First-principles data

crystal; symmetry; system; method; remark; result
ordered In0.5Al0.5P0.5Sb0.5; R3m; +2% uniaxial strain along [11-20]; GGA-PBE; -; "energy relative to the unstrained structure 2.545 meV atom⁻¹; uniaxial tensile stress (negative in compression) 1.454 GPa"
CuAu-ordered GaSb0.5As0.5; -; +2.25% biaxial strain in the (100) plane, other dimensions held; GGA-PBE; doubtful: it includes the strain energy of another functional's geometry; energy relative to the unstrained structure -5.696 meV atom⁻¹
YSc3O6; R3; +3% biaxial strain in the (11-20) plane; GGA-PBE; -; "energy relative to the unstrained structure 16.09 meV atom⁻¹; direction-averaged in-plane stress σip (positive for tension) 6.765 GPa"
GeSi2O6; C2; +1.2% uniaxial strain along [001]; rigid-ion Morse (force field); -; "energy relative to the unstrained structure 0.442 meV atom⁻¹; uniaxial tensile stress (negative in compression) 0.882 GPa"
Hf4CN3; C2/m; +1.5% biaxial strain in the (001) plane; CHGNet 0.3.0 (machine-learned potential); -; "energy relative to the unstrained structure 4.519 meV atom⁻¹; direction-averaged in-plane stress σip (positive for tension) 3.945 GPa"
ordered In0.4Ga0.6As; R3m; -1% biaxial strain in the (0001) plane; GFN1-xTB (tight binding); -; "energy relative to the unstrained structure 1.571 meV atom⁻¹; direction-averaged in-plane stress σip (positive for tension) -1.032 GPa"
tetragonal zirconium dioxide; -; +1.12% shear strain between [110] and [001]; PET-OMat-S (machine-learned potential); -; "energy relative to the unstrained structure 0.090 meV atom⁻¹; shear stress 0.211 GPa"
trigonal Se; P3221; +1.6% uniaxial strain along [11-20], other dimensions held; optB88-vdW; -; "energy relative to the unstrained structure 0.639 meV atom⁻¹; uniaxial tensile stress (negative in compression) 0.469 GPa"
ordered Ge0.75Si0.25; P-6m2; +2% uniaxial strain along [0001], other dimensions held; r²SCAN; -; "energy relative to the unstrained structure 4.766 meV atom⁻¹; uniaxial tensile stress (negative in compression) 3.620 GPa"
PtS (platinum(II) sulfide); P4_2/mmc; +0.5% biaxial strain in the (100) plane; GFN1-xTB (tight binding); -; "energy relative to the unstrained structure 0.463 meV atom⁻¹; direction-averaged in-plane stress σip (positive for tension) 0.749 GPa"
rock-salt sodium hydride; -; -1% biaxial strain in the (001) plane; SCAN; -; "energy relative to the unstrained structure 0.644 meV atom⁻¹; direction-averaged in-plane stress σip (positive for tension) -0.605 GPa"
ordered Cd0.5Hg0.25Zn0.25S; P3m1; +1.6% biaxial strain in the (0001) plane; PET-OMAD-S (machine-learned potential); -; "energy relative to the unstrained structure 3.727 meV atom⁻¹; direction-averaged in-plane stress σip (positive for tension) 1.530 GPa"
Hf3Nb5C2N6; Amm2; +2% biaxial strain in the (001) plane; PET-OMAD-S (machine-learned potential); -; "energy relative to the unstrained structure 14.35 meV atom⁻¹; direction-averaged in-plane stress σip (positive for tension) 10.07 GPa"
Co4HfZrSi4; C2/m; +1% uniaxial strain along [100]; MACE-MPA-0 (machine-learned potential); -; "energy relative to the unstrained structure 0.870 meV atom⁻¹; uniaxial tensile stress (negative in compression) 2.044 GPa"
ordered Sc0.5Ga0.5N; P4/mmm; -2.4% uniaxial strain along [100]; LDA; -; "energy relative to the unstrained structure 7.597 meV atom⁻¹; uniaxial tensile stress (negative in compression) -10.17 GPa"
Y3C2Br; P-3m1; -0.75% biaxial strain in the (0001) plane; LDA; -; "energy relative to the unstrained structure 1.565 meV atom⁻¹; direction-averaged in-plane stress σip (positive for tension) -1.761 GPa"
SnSSe; -; sheet, +1% biaxial strain in its plane; GGA-PBEsol; -; "energy relative to the unstrained structure 1.872 meV atom⁻¹; average in-plane stress (tensile positive) 0.787 N/m"
Hf2TiMoSi4; Pm; -2% biaxial strain in the (001) plane; SevenNet-l3i5 (machine-learned potential); -; "energy relative to the unstrained structure 8.465 meV atom⁻¹; direction-averaged in-plane stress σip (positive for tension) -4.371 GPa"
β-FeP4; C2/c; -4.5% biaxial strain in the (001) plane; PET-OMat-S (machine-learned potential); -; "energy relative to the unstrained structure 72.44 meV atom⁻¹; direction-averaged in-plane stress σip (positive for tension) -19.52 GPa"
γ-tungsten(VI) oxide; -; +2% biaxial strain in the (001) plane, other dimensions held; CHGNet 0.3.0 (machine-learned potential); doubtful; "energy relative to the unstrained structure 11.74 meV atom⁻¹; direction-averaged in-plane stress σip (positive for tension) 5.997 GPa"
FeCoB2; Pmn2_1; +1.5% biaxial strain in the (001) plane; PET-OMat-S (machine-learned potential); -; "energy relative to the unstrained structure 5.047 meV atom⁻¹; direction-averaged in-plane stress σip (positive for tension) 6.715 GPa"
ordered Hf0.5Zr0.5O2; P-4m2; -1.5% biaxial strain in the (001) plane; LDA; -; "energy relative to the unstrained structure 9.630 meV atom⁻¹; direction-averaged in-plane stress σip (positive for tension) -9.846 GPa"
CoNiSi4; R-3m; +2% biaxial strain in the (10-10) plane, other dimensions held; CHGNet 0.3.0 (machine-learned potential); -; "energy relative to the unstrained structure 7.951 meV atom⁻¹; direction-averaged in-plane stress σip (positive for tension) 5.232 GPa"
MgSnAs2; R3m; +3% uniaxial strain along [0001], other dimensions held; GGA-PBEsol; -; "energy relative to the unstrained structure 5.401 meV atom⁻¹; uniaxial tensile stress (negative in compression) 1.952 GPa"
ZrSi2O6; C222; +1.5% biaxial strain in the (001) plane; CHGNet 0.3.0 (machine-learned potential); -; "energy relative to the unstrained structure 1.762 meV atom⁻¹; direction-averaged in-plane stress σip (positive for tension) 1.059 GPa"
Al3NSb2; P3m1; -3.6% biaxial strain in the (0001) plane, other dimensions held; r2SCAN+rVV10; doubtful: it includes the strain energy of another functional's geometry; energy relative to the unstrained structure 10.76 meV atom⁻¹
ScTaO4 (scandium tantalate); P-1; +1% uniaxial strain along [100]; GGA-PBEsol; -; "energy relative to the unstrained structure 0.625 meV atom⁻¹; uniaxial tensile stress (negative in compression) 2.253 GPa"
SnWO5; Amm2; +2% biaxial strain in the (010) plane; MACE-MPA-0 (machine-learned potential); -; "energy relative to the unstrained structure 12.92 meV atom⁻¹; direction-averaged in-plane stress σip (positive for tension) 6.776 GPa"
ordered W0.5Mo0.5O3; -; atomically thin sheet, -2.4% uniaxial strain along a shortest lattice vector; MACE-MPA-0 (machine-learned potential); -; "energy relative to the unstrained structure 5.052 meV atom⁻¹; uniaxial stress (tension positive) -3.646 N/m"
chalcopyrite BeSnAs2; -; +1% uniaxial strain along [110]; r²SCAN; -; "energy relative to the unstrained structure 0.828 meV atom⁻¹; uniaxial tensile stress (negative in compression) 1.188 GPa"
Sn2Si3Ge5; R3m; +4.5% shear strain between [010] and [001]; SevenNet-l3i5 (machine-learned potential); -; "energy relative to the unstrained structure 4.064 meV atom⁻¹; shear stress 1.171 GPa"
24R-silicon carbide; -; +2.4% shear strain between [0001] and [1-100]; SevenNet-0+D3(BJ) (machine-learned potential); -; "energy relative to the unstrained structure 1.970 meV atom⁻¹; shear stress 2.561 GPa"